Simulation summary

compound	case	method	remark	result
bare tungsten(110)	reaction [C5H14NSi]* + Mo(NMe2)4 → NMe2* + [C5H14NSi]Mo(NMe2)3* (Mo(NMe2)4 = tetrakis(dimethylamido)molybdenum) at a full inhibitor layer of (dimethylamino)trimethylsilane (bound by SiMe3(NMe2) → SiC5H14N* + ½ H2; 2.0 per nm²), in-plane cell area 1.48 nm²	r2SCAN+rVV10	not checked against measurements	transition-state energy (relative to the separated reactants) 2.03 eV; activation barrier (from the adsorbed state) 2.63 eV; reaction energy (from the separated reactants to the adsorbed products) 0.39 eV
bare ruthenium(0001)	reaction Ru(PhEt)(Et-chd) → Ru(PhEt)* + Et-chd* (Ru(PhEt)(Et-chd) = (1-ethyl-1,4-cyclohexadiene)(ethylbenzene)ruthenium) at a full inhibitor layer of pyridine (bound by pyridine → pyridine*; 2.5 per nm²), less one molecule per cell,, in-plane cell area 1.57 nm²	rev-vdW-DF2//r2SCAN+rVV10	not checked against measurements; the top may be a constrained point on the way into the layer	transition-state energy (relative to the separated reactants) -0.70 eV; shift of the transition-state energy by the inhibitor (inhibited less uninhibited surface, each at its best site) 0.96 eV
amorphous SiO2 surface bearing 4.1 OH groups per nm²	reaction O-H* + AlMe2(OiPr) → O-AlMe2* + iPrOH (AlMe2(OiPr) = isopropoxodimethylaluminium) at a full inhibitor layer of acetic acid (bound by AcOH + OH* → C2H3O2* + H2O; 3.4 per nm²), less one molecule per cell,, in-plane cell area 1.45 nm²	r2SCAN+rVV10	not checked against measurements; one patch of a glass that a learned potential made; the slab has a lower form	transition-state energy (relative to the separated reactants) -0.99 eV; activation barrier (from the adsorbed state) 0.46 eV; reaction energy (from the separated reactants to the adsorbed products) -1.90 eV; reaction energy (from the separated reactants to the separated products) -0.87 eV
bare Mo(110)	reaction [C5H13O2Si]* + Hf(NMe2)4 → NMe2* + [C5H13O2Si]Hf(NMe2)3* (Hf(NMe2)4 = tetrakis(dimethylamido)hafnium) at a full inhibitor layer of trimethoxy(propyl)silane (bound by Si(nPr)(OMe)3 → SiC5H13O2* + CH2O* + ½ H2; 2.0 per nm²), 1.54 nm² cell	r2SCAN+rVV10	not checked against measurements; an unconfirmed saddle	transition-state energy (relative to the separated reactants) 1.58 eV; activation barrier (from the adsorbed state) 2.37 eV
bare copper(111)	reaction [C4H9S]* + Hf(OtBu)4 → OtBu* + [C4H9S]Hf(OtBu)3* (Hf(OtBu)4 = tetrakis(tert-butoxo)hafnium) at a full inhibitor layer of butanethiol (bound by BuSH → C4H9S* + ½ H2; 6.1 per nm²), in-plane cell area 1.48 nm²	optB88-vdW//r2SCAN+rVV10	not checked against measurements; a higher saddle may lie on the way; a surface atom is drawn up, over an unknown barrier; an inhibitor lifts off the surface, over an unknown barrier; an unconfirmed saddle	transition-state energy (relative to the separated reactants) 1.55 eV; activation barrier (from the adsorbed state) 2.45 eV
amorphous Al2O3 surface bearing 7.2 OH groups per nm²	reaction Mo(CO)6 → Mo(CO)5* + CO at a full inhibitor layer of 1-octanethiol (bound by OctSH + OH* → C8H17S* + H2O; 4.5 per nm²), in-plane cell area 1.11 nm²	rev-vdW-DF2//r2SCAN+rVV10	not checked against measurements; from a constrained structure, not a true saddle; one patch of a glass that a learned potential made; the slab has a lower form	transition-state energy (relative to the separated reactants) 4.30 eV; activation barrier (from the adsorbed state) 4.66 eV
amorphous HfO2 surface bearing 6.7 OH groups per nm²	reaction [CH3S]* + Hf(NMe2)4 → NMe2* + [CH3S]Hf(NMe2)3 (Hf(NMe2)4 = tetrakis(dimethylamido)hafnium) at a full inhibitor layer of methanethiol (bound by MeSH + OH* → CH3S* + H2O; 3.3 per nm²), less one molecule per cell,, in-plane cell area 1.19 nm²	optB88-vdW//r2SCAN+rVV10	not checked against measurements; from a constrained structure, not a true saddle; one patch of a glass that a learned potential made; the products lie above the transition state	transition-state energy (relative to the separated reactants) -0.81 eV
amorphous Si3N4 with 4.3 NH2 and 4.3 NH per nm²	reaction [C5H7O2]* + Hf(NMe2)4 → NMe2* + [C5H7O2]Hf(NMe2)3 (Hf(NMe2)4 = tetrakis(dimethylamido)hafnium) at a full inhibitor layer of acetylacetone (enol) (bound by Hacac + NH2* → C5H7O2* + NH3; 3.4 per nm²), less one molecule per cell,, 1.16 nm² cell	rev-vdW-DF2//r2SCAN+rVV10	not checked against measurements; from a constrained structure, not a true saddle; its edge-sharing tetrahedra may be unusually reactive; one patch of a glass that a learned potential made; the slab has a lower form	transition-state energy (relative to the separated reactants) 3.20 eV; activation barrier (from the adsorbed state) 4.10 eV